| Formula | Case | Theory | Zero-point energy correction [eV] |
|---|---|---|---|
| gaseous Se(OH)(OtBu) | name: (tert-butoxo)(hydroxo)selenium | ωB97X-D3(BJ) | 3.840 |
| gaseous VPhCl3⁺ | singlet, cation of: trichloro(phenyl)vanadium | ωB97X-D3(BJ) | 2.614 |
| gaseous Hf(OMe)4(NMe3)⁺ | doublet, in loosely held pieces, cation of: tetramethoxo(trimethylamine)hafnium | ωB97X-D3(BJ) | 7.822 |
| gaseous Ti(NMe2)3(SMe)⁺ | doublet, cation of: tris(dimethylamido)(methanethiolato)titanium | ωB97X-D3(BJ) | 7.783 |
| gaseous NbCl5(C2H4) | name: pentachloro(ethylene)niobium | ωB97X-D3(BJ) | 1.674 |
| gaseous Co(iPr-amd)2 | name: bis(N,N'-diisopropylacetamidinato)cobalt | ωB97X-D3(BJ) | 13.351 |
| gaseous YCp2(SiH3)⁺ | doublet, rearranged, cation of: bis(cyclopentadienyl)(silyl)yttrium | ωB97X-D3(BJ) | 5.270 |
| gaseous AsCl2(hmds)⁻ | doublet, anion of: (bis(trimethylsilyl)amino)dichloroarsine | ωB97X-D3(BJ) | 6.325 |